Computed values

Mg4SSe3 (Pm-3m) (pressurized to 6 GPa) was studied in r2SCAN meta-GGA, where its mean atomic volume equals 18.3 Å^3/atom.

Within HSE06 hybrid DFT, Ti2AgCuGa2 (P-6m2) (at 12 GPa) (remark: without LO-TO splitting) is found to have a highest phonon wavenumber at q = 0 (without LO–TO splitting) of 304 cm⁻¹.

chalcopyrite copper gallium ditelluride (uniaxially strained by +1% along [100]) was studied in SCAN, where its computed band gap equals 0.45 eV. Experiment gives unstrained CuGaTe2 (chalcopyrite, I-42d) a band gap of 1.23 eV.

Al3As6Ga2Tl (P3m1) was studied in SOGGA, where its mean atomic volume equals 23.7 Å^3/atom.

Ba2GaTaO6 (Fm-3m) was studied in DFT (PBEsol), where its B_0 equals 169 GPa.

W4Mo (Fmmm) (+1.6% uniaxial strain along [010]) was studied in EAM (force field), where its strain energy per atom equals 4.860 meV per atom and its longitudinal stress in uniaxial tension (+) or compression (−) equals 6.157 GPa.

Within PET-OMat-S (machine-learned potential), AgZn3 (Cmmm) is found to have a mean atomic volume of 15.7 Å^3/atom.

EuScZn4 (Pmmm) was studied in r2SCAN meta-GGA (remark: without LO-TO splitting), where its highest phonon wavenumber at q = 0 (without LO–TO splitting) equals 217 cm⁻¹.

Ag2Co3Ni (C2/m) was studied in r2SCAN meta-GGA (remark: doubtful: it includes the strain energy of another functional's geometry), where its enthalpy of formation equals 0.33 eV/atom.

Within r2SCAN meta-GGA, Pd5Tl (Cmmm) is found to have an enthalpy of formation of -0.17 eV/atom.

HfO6Sr2Zr (Cm) was studied in HSE06+BSE, where its real part of the complex refractive index at 589 nm with excitonic effects equals 2.041.

Within r2SCAN meta-GGA, S3SeSr4 (Pm-3m) is found to have a frequency of the lowest Γ-point optical mode (negative values denote imaginary frequencies) of 78.33 cm⁻¹, an average lattice thermal conductivity at 300 K of 9.225 W/m-K and a mean κ_lat of the monoisotopic crystal at T = 300 K of 9.341 W/m-K.

Within MS0, Li2NbO6Ta (Imm2) is found to have a hole effective mass (harmonic mean over directions) of 1.652 m_0.

CdAu2GeS2Se2 (C2) was studied in DFT (PBEsol) (remark: doubtful), where its ⟨ε_∞⟩ equals 8.118 and its mean long-wavelength refractive index equals 2.849.

Ni8Sn (I4/mmm) (-3% biaxial strain in the (001) plane) was studied in r2SCAN meta-GGA (remark: without LO-TO splitting), where its highest phonon wavenumber at q = 0 (without LO–TO splitting) equals 303 cm⁻¹.

Within HSE06 hybrid DFT, molybdenum monoarsenide (MoAs) (P-6m2) (uniaxially strained by -3% along [0001]) is found to have a computed band gap of 0.00 eV.